Calculated properties

Within DFT (PBEsol), neutral B on the Mn site in Mn2MoB4 [Immm] (35-atom simulation cell, with respect to the elemental phases) is found to have an energy of formation of 2.92 eV.
Within DFT (PBEsol), a neutral Ni-site vacancy in Ni2Pt3Y [P6/mmm] (36-atom simulation cell, with respect to the elemental phases) is found to have an energy of formation of 0.98 eV.
Within DFT (PBEsol), neutral interstitial Ba in Ti4BaS8 [R-3m] (26-atom simulation cell, with respect to the elemental phases) is found to have an energy of formation of -2.53 eV.
Within HSE06 hybrid DFT, a neutral Ca vacancy in CaB2SnO6 [R-3] (40-atom cell, from the pure elements) (remark: doubtful: it includes the strain energy of another functional's geometry) is found to have an energy of formation of 12.76 eV.